Simulation summary

With PET-MAD (a learned potential), we obtain for a (21-30) grain boundary in Ru with C at interstitial site 1, in a 2-fold supercell a mean segregation energy ΔE_seg per point defect of -1.22 eV, a γGB of 1.18 J/m2 and an excess volume of 0.274 Å.

Calculations on oxygen adsorbed on +5%-strained Re(0001) with a subsurface Ir layer with PET-MAD (a learned potential) yield an energy of adsorption of oxygen at 1/4 ML surface coverage of -5.03 eV, a ΔE_ads(O, 1/4 → 1/2 ML) of -4.90 eV, a ΔE_ads(O, 1/2 → 1 ML) of -4.08 eV and a vertical vibrational frequency of oxygen at a coverage of 1/4 monolayer of 489 cm^-1.

Calculations on chemisorbed oxygen on Co(0001) with the mean of r2SCAN and BEEF-vdW yield an energy of adsorption of oxygen at 1/4 ML surface coverage of -2.59 eV, a ΔE_ads(O, 1/4 → 1/2 ML) of -1.70 eV, a ΔE_ads(O, 1/2 → 1 ML) of -0.842 eV, a Φ(1/4 ML) − Φ(clean) of 0.69 eV, a vertical vibrational frequency of oxygen at a coverage of 1/4 monolayer of 503 cm^-1 and an energy change on swapping the surface and subsurface layers under oxygen of 0.00 eV/atom.

Calculations on a Σ3 twist (110) grain boundary in W with F in hole 1 and Si for its roomy atom with PET-MAD (a learned potential) yield a mean segregation energy ΔE_seg per point defect of -1.33 eV and an excess volume of 1.14 Å.

Calculations on aluminum replacing silicon at site 1 (surrounded by 2 Ge and 2 Si) in atomic layer 5 of sample 2 of an amorphous Ti0.50(Si,Ge)0.50 contact on Si0.5Ge0.5 with a tunnelling model on HSE06 with spin–orbit coupling yield a log10(ρc [Ω·cm²]) of -9.33.

With PET-MAD (a learned potential), we obtain for Si hopping along O-Ge(for Si⁴⁺)-O at a Si(110)/SiO2 interface, model D (around 28: Si-O-Si 158° and 135°) at +3.0% strain a formation energy E_f relative to the atom in bulk crystalline Si of 2.44 eV and a reaction energy ΔE for the diffusion step of -0.750 eV.

Calculations on S substituted for Ge in an amorphous Ti0.50(Si,Ge)0.50 contact layer on Si0.5Ge0.5 (wide sample 3, site 8, 4 Ti and 2 Ge neighbors) with r2SCAN yield an excess volume introduced by the dopant of 1.94 Å^3, an energy remaining after the dopant is removed of -3e-05 eV and a size of the volume change retained after the dopant is taken out of 0.19 Å^3.

Calculations on the reaction of H3Si–OSiH3 with HF and CH3OH with MP2 (Psi4) yield a barrier height of 0.096 eV and an energy of reaction (ΔrE) of -0.134 eV.

Calculations on chemisorbed oxygen on Ru(0001) with HSE06 (VASP) yield an energy of adsorption of oxygen at 1/4 ML surface coverage of -2.85 eV, a ΔE_ads(O, 1/4 → 1/2 ML) of -2.13 eV, a ΔE_ads(O, 1/2 → 1 ML) of -1.74 eV and a Φ(1/4 ML) − Φ(clean) of 0.44 eV.

With PET-MAD (a learned potential), we obtain for oxygen adsorbed on -1.3%-strained Os(0001) with a subsurface Ru layer an energy of adsorption of oxygen at 1/4 ML surface coverage of -3.38 eV, a ΔE_ads(O, 1/4 → 1/2 ML) of -3.07 eV, a ΔE_ads(O, 1/2 → 1 ML) of -2.48 eV and a vertical vibrational frequency of oxygen at a coverage of 1/4 monolayer of 534 cm^-1.

Calculations on the Si diffusion hop via the Si³⁺-O-Si⁴⁺ bridge in Si(110)/SiO2 interface model D (across 7, ∠Si-O-Si = 127°) with PET-MAD (a learned potential) yield a reaction energy ΔE for the diffusion step of -0.00427 eV and a migration barrier Em of 0.465 eV.

With r2SCAN (our DFT code, relaxing), we obtain for the Σ13(134) boundary of Mo with O occupying interstitial position 1 a mean segregation energy ΔE_seg per point defect of -2.33 eV, an excess volume of 0.412 Å and an area-specific resistance (ASR) of 1.115 fΩ m².